DFT results

Sn<sub>4</sub>Ge<sub>2</sub>STe<sub>5</sub> [P3m1], neutral antisite germanium on the tellurium sublattice (site 1 of 5), calculated in a cell of 36 atoms; DFT (LDA); theoretical energy gap between occupied and unoccupied states: 0.000 eV